| Compound | Space group | Functional | Enthalpy of formation [eV atom⁻¹] |
|---|---|---|---|
| triclinic Ca15ScAsO48Se15 | P1, no. 1 | r2SCANh | -2.06 |
| triclinic TcSn7InAg15Se8S16 | P1, no. 1 | r2SCAN+rVV10 | -0.27 |